When Cs2SnPbI6 in P4/m is calculated with SCAN (remark: doubtful: it includes the strain energy of another functional's geometry), the energy of mixing from CsSnI3 and CsPbI3 in the P4/mbm structure is 0.674 meV/atom.